DFT results

PBEsol on HSE06 geometries gives a substitutional Ta impurity at the Zr site adjacent to a substitutional Ge impurity at the Zr site in monoclinic ZrO2 (charge 0, spin 1/2, about C1 symmetry, nucleus: Ta with 7 O at 1.96 to 2.25 Å, part of the defect, 3.89 Å from the atom with the most spin) (remark: transition-metal guests' couplings missed their lab check; this charge is never the stable one; the isotropic part lacks core polarization) an axial component b of the ¹⁸¹Ta hyperfine tensor (A∥ = A_iso + 2b) of 1.23 MHz.
PBEsol on HSE06 geometries gives interstitial Ta in sapphire (Al2O3) (charge 0, spin 1/2, about C1 symmetry, nucleus: Ta with 6 O at 2.16 to 2.22 Å and 2 Al at 2.31 Å, part of the defect and with the most spin) (remark: transition-metal guests' couplings missed their lab check; the orbital term is left out, and may be large; the isotropic part lacks core polarization) an axial component b of the ¹⁸¹Ta hyperfine tensor (A∥ = A_iso + 2b) of 45.8 MHz.
DD-PBE0 on HSE06 geometries predicts that a substitutional Ta impurity at the Hf site adjacent to a substitutional Sc impurity at the Hf site in monoclinic HfO2 (charge +1, spin 1/2, about C1 symmetry, nucleus: Ta with 7 O at 1.94 to 2.23 Å, part of the defect, 5.35 Å from the atom with the most spin) (remark: transition-metal guests' couplings missed their lab check; the isotropic part lacks core polarization) has an axial component b of the ¹⁸¹Ta hyperfine tensor (A∥ = A_iso + 2b) of 0.04 MHz.